crystal  space group  system  theory  remark  result
Co1 Fe1 Ni1 Pt1  Pmmm, No. 47  -  vdW-DF-C09  -  total density of states (TDOS) at E_F 0.718 states/eV per atom; mean carrier speed at the Fermi energy 3.710 10⁵ m/s; spin polarization P close to the Fermi level -29.78 %; maximum site-projected spin moment 2.755 Bohr magnetons
RhCo  P-6m2  +1.5% biaxial strain in the (11-20) plane, other dimensions held  rVV10  -  total density of states (TDOS) at E_F 1.100 states/eV per atom; mean carrier speed at the Fermi energy 3.575 10⁵ m/s; spin polarization P close to the Fermi level -35.01 %; maximum site-projected spin moment 1.957 Bohr magnetons; strain-induced change in total energy 8.212 meV per atom; average of the two in-plane principal stresses (tension taken as positive) 6.915 GPa
Ir2 Si2 Tl1  P3̄m1, No. 164  -  DFT-PBE  -  total density of states (TDOS) at E_F 0.274 states/eV per atom
Al1 Cu1 Ni1  P3m1, No. 156  -  DFT (LDA)  -  total density of states (TDOS) at E_F 0.482 states/eV per atom; mean carrier speed at the Fermi energy 5.371 10⁵ m/s
HfTiGe2  P21/m  -  r2SCAN+SOC  -  total density of states (TDOS) at E_F 0.166 states/eV per atom
As1 Br1 Mn2  P3m1, No. 156  at a pressure of 1 GPa  DFT (LDA)  -  total density of states (TDOS) at E_F 0.625 states/eV per atom; mean carrier speed at the Fermi energy 1.739 10⁵ m/s; maximum site-projected spin moment 3.540 Bohr magnetons
C2 Si1 W1  P3m1, No. 156  -3.6% equibiaxial strain in (0001)  DFT-r2SCAN  -  total density of states (TDOS) at E_F 0.309 states/eV per atom; mean carrier speed at the Fermi energy 4.400 10⁵ m/s
Nb1 Y1  P6̄m2, No. 187  -  DFT-r2SCAN  -  total density of states (TDOS) at E_F 1.009 states/eV per atom; mean carrier speed at the Fermi energy 2.877 10⁵ m/s
Al4 Mg3  C2/m, No. 12  -  rev-vdW-DF2  -  total density of states (TDOS) at E_F 0.385 states/eV per atom
Cu1 O1  Fm3̄m, No. 225  at a pressure of 12 GPa  DFT-PBE  -  total density of states (TDOS) at E_F 0.709 states/eV per atom; mean carrier speed at the Fermi energy 4.753 10⁵ m/s
fluorite-type CoSi₂  -  -  WC  -  total density of states (TDOS) at E_F 0.339 states/eV per atom; mean carrier speed at the Fermi energy 7.609 10⁵ m/s
TiMoAl6  P4/mmm  +1% uniaxial strain along [001]  DFT-PBE  -  total density of states (TDOS) at E_F 0.353 states/eV per atom; strain-induced change in total energy 1.075 meV per atom; tension-positive uniaxial stress 2.272 GPa
NaScBi2As2  Pm  on the lattice of NaScBi2Sb2  DFT-r2SCAN  doubtful  total density of states (TDOS) at E_F 0.478 states/eV per atom
Mo1 Pt1 Se3 Te1  P3m1, No. 156  -  PBE+D3(BJ)  -  total density of states (TDOS) at E_F 0.443 states/eV per atom
Ru3PtRh2  P3m1  -3% biaxial strain in the (0001) plane, other dimensions held  DFT (LDA)  -  total density of states (TDOS) at E_F 1.082 states/eV per atom; average of the two in-plane principal stresses (tension taken as positive) -28.82 GPa
Ba2 O6 Ru1 Ti1  Fm3̄m, No. 225  initial structure: I4/m  DFT-r2SCAN  -  total density of states (TDOS) at E_F 0.227 states/eV per atom; total energy with respect to the Fm3̄m structure 0.00 meV per atom
delta-NbN  -  at a pressure of 9 GPa  AM05  -  total density of states (TDOS) at E_F 0.422 states/eV per atom; mean carrier speed at the Fermi energy 9.138 10⁵ m/s
PtNiSn  P63/mmc  at 10 GPa  DFT-PBE  -  total density of states (TDOS) at E_F 0.448 states/eV per atom
Hg1 Mo4 Pb1  C2/m, No. 12  -  DFT-r2SCAN  -  total density of states (TDOS) at E_F 0.618 states/eV per atom
Cr1 F4 Mn1  Cmmm, No. 65  -  DFT-PBEsol  -  total density of states (TDOS) at E_F 0.369 states/eV per atom; spin polarization P close to the Fermi level -100 %; maximum site-projected spin moment 4.483 Bohr magnetons
Mo1 Sn2  I4/mmm, No. 139  -  DFT-PBEsol  -  total density of states (TDOS) at E_F 0.168 states/eV per atom; mean carrier speed at the Fermi energy 3.186 10⁵ m/s; G_Hill 96.95 GPa; isotropic Young's modulus in the Voigt–Reuss–Hill (VRH) scheme 235.6 GPa; C11 233.6 GPa; C12 98.00 GPa
I3 In4 Sb3  P2/m, No. 10  -2.25% equibiaxial strain in (001)  optB86b-vdW  -  total density of states (TDOS) at E_F 0.323 states/eV per atom
Ag1 Nd1 O2  I4₁/amd, No. 141  -  DFT-r2SCAN  -  total density of states (TDOS) at E_F 0.028 states/eV per atom; spin polarization P close to the Fermi level 80.15 %; maximum site-projected spin moment 2.900 Bohr magnetons
Al1 As1 Ga1 N1  Pmm2, No. 25  -  DFT-PBE  -  total density of states (TDOS) at E_F 0.175 states/eV per atom; mean carrier speed at the Fermi energy 4.127 10⁵ m/s